Computed values

HSE06 run on K2NaScBr6 (space group R3) finished: calculated band gap = 4.8 eV